First-principles data

| Compound | System | Method | Remark | Energy with respect to the bulk monoclinic (P21/c) phase and isolated H2O at 0 K [meV per cation] |
|---|---|---|---|---|
| free-standing Hf0.5Zr0.5O2 slab (parent phase: tetragonal P42/nmc, orientation: (001), cation layers: 6) | hkl relative to a 3.6 Å × 3.6 Å × 5.2 Å cell, alternating Hf and Zr cation planes, each surface covered with 4 H2O per 26 Å² cell | LDA on r2SCAN+rVV10 geometries | not checked against measurements; it may have no barrier to the lower form; only metastable | -385.5 |